Simulation summary

[r2SCAN+rVV10] Hf-alloyed SrTiO3 perovskite with 1 Hf on the Ti sublattice per 4 formula units, (111) film clamped to the lattice of SrRuO3, space group P1, pseudocubic axes a ≤ b ≤ c (remark: not checked against measurements; for one orientation of the dopants; the cell is polar, so this may be a frozen ferroelectric's response; omits the quantum motion that keeps real SrTiO3 non-polar; includes local shifts around the defects): ionic polarization calculated from formal charges = 7.8 μC cm⁻²